Simulation summary

rev-vdW-DF2 predicts that the sublimation 1/3 Na3(C7H18NSi)3(s) → NaC7H18NSi(g) (C7H18NSi has SMILES CC(C)(C)[N-][Si](C)(C)C) (molecular crystal, space group P-1, 2 formula units per primitive cell, an ordered model of a disordered crystal) (remark: this method missed its lab check on differences between like compounds; this functional's sublimation energies depend on the pseudopotentials) has a static sublimation energy (no vibrations) of 159.6 kJ/mol and a sublimation enthalpy at 298 K (estimated as the static energy minus 2RT) of 154.7 kJ/mol.

r2SCAN+rVV10 gives the band of the up-and-down vibration of H bonded to three Ru (mixed with the in-plane vibration of H bonded to three Ru; 3 modes per cell) at the reacting site after the step SiH3* → SiH2* + H* (earlier: SiH4 dissociates at its bond to H) on pristine Ru(0001) (slab model with a cell area of 1.0 nm²) (remark: other bonds also changed, which the equation doesn't show; the product may have lower forms) a share of the named motion in the band of 76 %.

DD-PBE0 on HSE06 geometries predicts that an As–Li defect pair (AsN–LiGa) in alpha-gallium mononitride (charge +1, spin 1/2, about C1 symmetry, nucleus: Ga with 3 N at 1.91 to 1.94 Å and 1 As at 2.46 Å, 2.46 Å from the atom with the most spin) (remark: a lower, rearranged state exists) has a quadrupole coupling eQVzz/h of ⁶⁹Ga of 30.2 MHz and a net spin on the atom (in its Voronoi cell) of 0.051 electrons.

PBEsol on HSE06 geometries predicts that Hg on Ge's site in diamond-cubic Ge (Fd-3m) (at the measured lattice, charge -1, spin 1/2, about Cs symmetry, nucleus: Ge with 4 Ge at 2.44 to 2.45 Å, 3.94 Å from the atom with the most spin) (remark: probably depends on the cell's size; sensitive to the k-mesh; the isotropic part lacks core polarization) has an isotropic ⁷³Ge hyperfine coupling a of -3.50 MHz and an axial ⁷³Ge hyperfine coupling b (A∥ = a + 2b) of -1.23 MHz.

RPBE//rev-vdW-DF2 gives the reaction cyclo[C(CH3)N(CH3)SiN(CH3)]* → SiN(C(CH3)(NCH3))(CH3)* on Ni(111) an activation barrier from the adsorbed reactant of 0.46 eV.

hybrid DFT (HSE06) gives a silicon monovacancy near the interface of Al2O3 with the (001) face of silicon (0.4 Å into the Si from interface 2, the lower (001) face of Si against Al2O3, at a site bonded to 2 O + 2 Si, Fermi level at the VBM of Si, against Si) (remark: one site in one model; includes a wider rearrangement of the stack; its rebonding leaves an atom further out short of a bond; not converged with the cell's size; not checked against measurements) a formation energy (charge +2) of 3.74 eV.

PBEsol on rescaled r2SCAN geometries gives a Cl interstitial (Cl_i) in zirconium boride (P6/mmm) (at 1 bar Cl2, assuming no compound formation) (remark: not checked against measurements) a log10 of the solubility in Cl atoms per host atom (100 °C) of -150.9, a log10 of the solubility in Cl atoms per host atom (400 °C) of -85.9 and a log10 of the solubility in Cl atoms per host atom (800 °C) of -55.7.

HSE06 on r2SCAN geometries predicts that a Ga atom (bonded to 5 O; 2.78 Å from the defect) at interstitial H (charge +1; as a hydroxyl; nearest metals Ga at 2.5 Å, In at 2.7 Å, In at 2.7 Å, Ga at 2.8 Å and In at 3.1 Å) in amorphous In-Ga mixed oxide with a molar In-to-Ga ratio of 1:1 (remark: such values missed their lab check; a learned potential made the glass) has a quadrupole coupling C_Q of ⁷¹Ga of -21.4 MHz.

hybrid DFT (HSE06) gives an interstitial O defect in the near-interface region of an Al2O3/4H-SiC(0001) stack (5.2 Å into the amorphous Al2O3 from interface 2, the C face, (000-1), of 4H-SiC against Al2O3, bonded to 2 Al at charge 0, bonded to 3 Al at charge -2) (remark: one site in one model; a metastable level; the defect moves or rebonds away from this site; this method missed its lab check; includes rebonding) a mass-weighted displacement ΔQ between the charge states (0/-1) of 12.7 amu^½ Å.

DFT (r2SCAN) gives a Zn atom (neighbours O at 1.85, 1.90 and 1.94 Å; nearest metal Ga at 2.98 Å; 2.41 Å from the defect) at an O vacancy (charge +2; the missing O was bonded to 2 Ga and 1 Zn; nearest metals Ga at 1.6 Å, Ga at 2.0 Å, Zn at 2.4 Å, Ga at 3.3 Å and Zn at 3.3 Å) in amorphous oxide with a metal composition of In:Ga:Zn = 1:3:6 (remark: not checked against measurements; a learned potential made the glass; includes a lasting rearrangement of the glass; without the cell's charged background, about 0.2 eV higher per unit of positive charge; with the core hole its sign may differ) an initial-state Zn 1s binding-energy shift (relative to its element's mean in the defect-free film) of 1.20 eV and an initial-state Zn 1s binding-energy shift (relative to the same atom without the defect) of 1.34 eV.

transition-state theory on PBEsol with r2SCAN+rVV10's prefactor gives a single W adatom on Mo(110) with Au in a quarter of its top layer (remark: not checked against measurements; the adatom is metastable, as it's lower once it enters or rearranges the surface; the added element's arrangement is assumed) a rate per path of hopping in the easiest direction (25 °C) of 8.3e-14 s⁻¹, a rate per path of hopping in the easiest direction (100 °C) of 1.1e-08 s⁻¹, a rate per path of hopping in the easiest direction (250 °C) of 0.0073 s⁻¹ and a rate per path of hopping in the easiest direction (400 °C) of 12 s⁻¹.

ωB97M-V/SMD//B3LYP-D4 predicts that OH⁻-mediated Si–N bond breaking in the Si(OH)3-NH2 cluster model of silicon nitride in water (associative attack at 1 molar etchant, with 6 more water molecules included explicitly) (remark: this method missed its lab check; ωB97M-V's Si-N barriers are far below those from measured etch rates) has a Gibbs energy barrier at 25 °C (largest rise from the reactants or any minimum reached first) of 49.5 kJ/mol, a log10 of the Eyring rate per bond in s⁻¹ (25 °C, 1 mol/L of etchant) of 4.1 and a log10 of the second-order Eyring rate constant per bond in L mol⁻¹ s⁻¹ (25 °C, dilute limit) of 6.9.

r2SCAN ΔSCF on r2SCAN+rVV10 geometries predicts that a surface Si atom (bonded to 3 N, and to C of the adsorbate; 0.2 Å below the adsorbate-free surface's top heavy atom; one of 3 alike) beside reacted SiMe4 (split into C4H9Si (on Si) and 3 × H (on N)) on adsorbate-free β-Si3N4(0001) (0.67 nm⁻² coverage) (remark: its lab check passed, but had no case like this; the surface is metastable, as it has a lower form; other products may be lower) has a core-level Si 2p3/2 binding energy (from the vacuum level of the adsorbate-free surface, calibrated to one measured line) of 107.06 eV, a core-level Si 2p3/2 binding-energy shift (relative to the substrate's own line) of 0.25 eV, an initial-state part of the Si 2p3/2 shift (relative to the substrate's own line) of 0.18 eV and a final-state (screening) part of the Si 2p3/2 shift (relative to the substrate's own line) of 0.07 eV.

DFT (PBEsol) predicts that perovskite PbTiO3 ((111) film at 0% biaxial strain, space group Cm, pseudocubic axes a ≤ b ≤ c) (remark: not checked against measurements; the cell is polar, so this may be a frozen ferroelectric's response) has an ionic polarization from formal charges of 49.9 μC/cm².

DFT (r2SCAN) gives a free-standing 0.55 nm diameter [110] nanowire of W2N (I41/amd) (12 atoms per repeat, as W8N4) (remark: partly reconstructed from the ideal cut; magnetic here, unlike the bulk, perhaps spuriously) a mean change in bond length on relaxing from the ideal cut of -1.8 % and a largest distance between nuclei across the wire of 4.9 Å.

rev-vdW-DF2 gives Ti(CH3CH(CH2)O)(CH3CH(CH3)O)3 adsorbed on Si/Ti-terminated C54-TiSi2(131) (axes a < b < c) (remark: this method missed its lab check) a formation energy (against Ti(s), CH4(g), H2O(g) and H2(g)) of 0.91 eV.

rev-vdW-DF2 predicts that 1,3-C6H8 on CO-precovered Ir(111) (5.8 nm⁻²) (1.03 nm² cell, chd: 1,3-cyclohexadiene) (remark: this method missed its lab check on clean surfaces; the layer rearranges into a higher form than its reference, and a lower one may exist) has an adsorption energy (negative if bound) of -1.84 eV and a change in adsorption energy from the clean surface (positive if weaker) of 0.69 eV.

hybrid DFT (HSE06) predicts that a S–vacancy defect pair (SN–VN) in wurtzite aluminium nitride (P63mc) (spin-1/2 center with charge -1 and roughly C1 symmetry) has a net spin on all the Al atoms of 0.72 electrons, a net spin on all the N atoms of 0.27 electrons and a net spin on all the S atoms of 0.01 electrons.

PBEsol on r2SCAN geometries gives interstitial Al in amorphous Hf2Si2O5N2 (total charge +1, sample mean over the set of cells) (remark: not checked against measurements; a learned potential made the glass; charge or spin leaves the guest in some cells; a lower path may be missing) a barrier to migrate 10 Å from its lowest site of 3.40 eV.

r2SCAN+rVV10 gives the reaction Ni(CO)4 → Ni(CO)3* + CO* (dissociative adsorption) on pristine W(110) surface (1.13 nm² simulation cell) a Ni-C distance at the transition state (a bond that the reaction breaks) of 2.90 Å and a lower bound on the transition state's imaginary frequency of 76 cm-1.

DFT (r2SCAN) gives Bi diffusing by the vacancy mechanism in tantalum(III) nitride (P-6m2) (substitutional on the Ta site, paired with V_Ta) (remark: a structure wasn't relaxed in its final electronic state) a Bader charge of Bi (in the lowest state) of 0.96 e, a magnetic moment of Bi (in the lowest state) of 0.01 μB, a relaxation volume (in the lowest state) of 4.6 Å³, a shortest Bi-N distance (in the lowest state) of 2.34 Å and a shortest Bi-Ta distance (in the lowest state) of 2.96 Å.

hybrid DFT (HSE06) gives a Ca–Mg defect pair (CaAl–MgAl) in sapphire (aluminum(III) oxide) (ground-state structure at each charge state q) (remark: the supercell may bias an open shell's anisotropy; not checked against measurements) a transition level above the valence band top at a hydrostatic volume change of -1.5% (0/-1) of 1.229 eV, a transition level above the valence band top at a hydrostatic volume change of +1.5% (0/-1) of 1.310 eV, a transition level above the valence band top at -2% biaxial strain in the (001) plane (0/-1) of 1.206 eV, a transition level above the valence band top at +2% biaxial strain in the (001) plane (0/-1) of 1.154 eV, a transition level above the valence band top at -1% strain under uniaxial stress along [100] in the most favourable orientation (0/-1) of 1.269 eV and a transition level above the valence band top at +1% strain under uniaxial stress along [100] in the most favourable orientation (0/-1) of 1.256 eV.

optB88-vdW//rev-vdW-DF2 gives the reaction CHCCHCHCHCC* → CCCHCHCHCC* + H* on Rh(100) (remark: not checked against measurements) a reaction energy (each species adsorbed separately) of 0.33 eV.

harmonic transition-state theory on rev-vdW-DF2 gives SiH2I2(ads) → SiH2I(ads) + I(ads) over F-precovered (12.3 per nm²) Ru/Si-terminated RuSi(110) of the CsCl type (periodic surface cell of 0.97 square nanometres) (remark: this method missed its lab check on clean surfaces' barriers; the surface itself rearranges; the layer rearranges into a lower form than its reference; an adsorbed state may be short-lived; it may split as it lands; the layer has a lower arrangement that the search missed; counts from the reactant's rearranged layer; the top may be too high, as its layer is in a higher form than the reactant's; may include a further rebuilding of the surface; only an estimate, as no saddle converged; further bonds break past the saddle) a log10 of the forward rate constant in s⁻¹ (200 °C) of -4.3, a log10 of the forward rate constant in s⁻¹ (300 °C) of -1.6 and a log10 of the forward rate constant in s⁻¹ (400 °C) of 0.4.

r2SCAN+rVV10 predicts that the band of the O-H stretch of OH bonded to In (2 modes per cell) at the reacting site before the step In-O-H* + HfCl4 → In-O-HfCl3* + HCl (earlier: InMe3 binds at O-H and loses Me as CH4, then H2O replaces the grafted group's Me with OH, releasing CH4 (twice)) on α-cristobalite SiO2(101) surface with 4.9 single silanol groups per nm² (slab model with a cell area of 1.6 nm²) (remark: such values missed their lab check in r2SCAN+rVV10) has a harmonic wavenumber of the band's lowest mode of 3800 cm-1 and a harmonic wavenumber of the band's highest mode of 3819 cm-1.

LAK on r2SCAN geometries gives cubic SrTiO3 (Pm-3m) with La at 12.5% of the Sr positions and a dopant density of 2.1 × 10²¹ /cm³ (neutral dopants in a periodic supercell, undoped r2SCAN lattice parameters, without SOC) (remark: the same calculation in HSE06 missed its lab check; forms that distort the whole host were lower) an optical effective mass (undoped host with as many electrons in rigid bands) of 0.818 m_e and a unscreened plasma energy (undoped host with as many electrons in rigid bands) of 1.88 eV.

r2SCAN on HSE06 geometries predicts that a Ga antisite on the P site (GaP) in zinc-blende gallium monophosphide (charge -1, spin 1/2, about Cs symmetry, nucleus: Ga with 4 P at 2.36 Å, 6.01 Å from the atom with the most spin, mean of 2 alike) has a net spin on the atom (in its Voronoi cell) of 0.017 electrons.

harmonic transition-state theory on r2SCAN+rVV10//rev-vdW-DF2 predicts that the reaction AlI3* → AlI2* + I* on Al-terminated θ-CuAl2(001) precovered with 1.1 iPr-amd per nm² (1.83 nm² cell, iPr-amd: N,N'-diisopropylacetamidinate) (remark: the same calculation in rev-vdW-DF2 missed its lab check on clean surfaces' barriers; the surface itself rearranges; the layer rearranges into a higher form than its reference, and a lower one may exist; may be too fast, as any rise to the separated fragments isn't counted) has a log10 of the forward rate constant in s⁻¹ (200 °C) of 10.4, a log10 of the forward rate constant in s⁻¹ (300 °C) of 10.8, a log10 of the forward rate constant in s⁻¹ (400 °C) of 11.1 and a log10 of the reaction probability per collision from the gas (300 °C, if the layer doesn't block it) of 0.0.

r2SCAN with HSE06 band edges predicts that an Al interstitial (Al_i) in ordered Mg0.5Zn0.5O (Pmc21) (atomically ordered alloy, growth limit most favourable to defect formation, aluminum chemical potential of -3.57 eV measured from the element) (remark: a lower state may be missing; the host itself is unstable; the chemical potentials are unsure; not checked against measurements) has a formation energy with Fermi level at valence band top (charge +1) of 2.07 eV.

r2SCAN ΔSCF on r2SCAN+rVV10 geometries gives a Ru atom (in C8H10O2Ru; bonded to 6 C, and to O of the surface) of the adsorbed product of the step Ru(dmbd)(CO)3 → Ru(dmbd)(CO)2* + CO (dmbd = 2,3-dimethylbutadiene) on HfO2(-111) (monoclinic, hydroxylated, 2.3 terminal OH nm⁻² + 2.3 bridging OH nm⁻²) (0.76 nm⁻² coverage) (remark: its lab check passed, but had no case like this; its calibration, in a metal, may not carry over; the product may have lower forms; less sure for a transition metal in a compound) a core-level Ru 3d5/2 binding energy (from the vacuum level of the adsorbate-free surface, calibrated to one measured line) of 286.32 eV.

transition-state theory on HSE06-D3(BJ)//r2SCAN+rVV10 gives the reaction OH* + N2H4 → NHNH2* + H2O (surface group's replacement) on hexagonal La2O3(0001) hydroxylated to 10.0 OH/nm² (1.20 nm² simulation cell) (remark: not checked against measurements; the barrier may be largely the molecule's release from another site; the products lie above the transition state; the saddle may be that of another motion) a log10 of the rate of crossing the barrier in s⁻¹ (from the gas at 1 Torr, per free site, 100 °C) of -2.6, a log10 of the rate of crossing the barrier in s⁻¹ (from the gas at 1 Torr, per free site, 200 °C) of -1.9, a log10 of the rate of crossing the barrier in s⁻¹ (from the gas at 1 Torr, per free site, 300 °C) of -1.4, a log10 of the rate of crossing the barrier in s⁻¹ (from the gas at 1 Torr, per free site, 400 °C) of -1.0, a log10 of the rate constant of crossing the barrier in s⁻¹ (from the adsorbed state, 100 °C) of -1.7 and a log10 of the rate constant of crossing the barrier in s⁻¹ (from the adsorbed state, 200 °C) of 1.3.

r2SCAN+rVV10 predicts that the reaction Cl* + AlMe2* → AlMe2Cl (ligand's removal by a reducing agent's fragment; following AlMe2Cl → AlMe2* + Cl*; the grafted Al is bonded to three Cu of the surface) on bare Cu(111) (0.88 nm² cell) (remark: not checked against measurements; no saddle was found) has an activation barrier (from the start of the path) of 0.00 eV and an overall barrier (largest rise from any state to a later one, desorption included) of 1.32 eV.